Calculated properties

Q: What does DFT (r2SCAN) give for a dilute Ga solute in α-Co (space group P63/mmc)?
A: The heat of solution of Ga on Co's site is -0.09 eV, the heat of solution of Ga on Co's site at saturation is 0.29 eV and the change of volume by one atom of Ga on Co's site is 2.1 Å³.